First-principles data

Within PET-OMat-S+D3(BJ) (machine-learned potential), a nanosheet of BiSb3Se4Te2 [No. 8] (layer count 1) is found to have a cleavage energy E_cl of 0.37 J/m^2.